Computed values

compound & space group & case & measured & theory & elastic constant C44 [GPa] & Poisson's ratio (Hill average) & longitudinal speed of sound in a polycrystal [km/s] & transverse speed of sound in a polycrystal [km/s] & elastic Debye temperature [K] \\
\hline
PbZnS2O8 & P-3 & - & - & MACE-MPA-0 (machine-learned potential) & 12.86 & 0.319 & 3.655 & 1.884 & 264.8 \\
Ba2Ag4CuGe3 & P-4m2 & - & - & PET-MAD-S 1.6 (machine-learned potential) & 16.25 & 0.357 & 3.482 & 1.642 & 194.3 \\
Ta5Mn4Ir & P4/mmm & - & - & DFT-PBEsol & 87.32 & 0.331 & 5.100 & 2.564 & 353.1 \\
HgS & No. 160 & - & HgS (cinnabar, P3121): longitudinal speed of sound = 2.4 km/s, transverse speed of sound = 1.27 km/s; HgS (phase not stated): Debye temperature = 152 K (calorimetric, extrapolated to 0 K) & PET-OMat-S (machine-learned potential) & 14.01 & 0.350 & 3.137 & 1.507 & 168.2 \\
Hf4InC3 & No. 194 & - & - & MACE-MPA-0 (machine-learned potential) & 105.6 & 0.230 & 5.413 & 3.204 & 427.1 \\
CaAgS2 & No. 123 & - & - & SevenNet-l3i5 (machine-learned potential) & 14.12 & 0.337 & 5.006 & 2.480 & 300.1 \\
AuCd2InSe4 & No. 121 & - & - & DFT-PBEsol & 14.64 & 0.392 & 3.383 & 1.424 & 158.4 \\
SnHg4SeTe4 & I4/mmm & - & - & PET-MAD-S 1.6 (machine-learned potential) & 16.73 & 0.328 & 2.850 & 1.443 & 158.0 \\
Lu4FeMg3 & No. 123 & - & - & PET-OMat-S (machine-learned potential) & 37.21 & 0.262 & 3.409 & 1.936 & 222.3 \\
RuCoAg2Al6 & No. 156 & on the lattice of RuCoCu2Al6 & - & SevenNet-0 (machine-learned potential) & 36.08 & 0.402 & 6.646 & 2.692 & 370.3 \\
BeCu2PbTe4 & No. 82 & - & - & PET-MAD-S 1.6 (machine-learned potential) & 23.77 & 0.332 & 3.324 & 1.668 & 183.2 \\
La2Ga2ZnCd & No. 164 & - & - & MACE-MPA-0 (machine-learned potential) & 41.07 & 0.220 & 3.738 & 2.240 & 255.1 \\
K3RbZnP2 & No. 160 & - & - & PET-MAD-S 1.6 (machine-learned potential) & 4.32 & 0.314 & 3.590 & 1.869 & 190.0 \\
LiIn2AsS2 & No. 119 & - & - & PET-MAD-S 1.6+D3(BJ) (machine-learned potential) & 30.03 & 0.294 & 4.226 & 2.284 & 262.7 \\
ErAlB2O6 & No. 148 & - & - & SevenNet-0 (machine-learned potential) & 66.37 & 0.289 & 7.105 & 3.868 & 600.2 \\
YPdP & No. 187 & - & - & PET-OMat-S (machine-learned potential) & 49.57 & 0.310 & 5.249 & 2.756 & 343.6 \\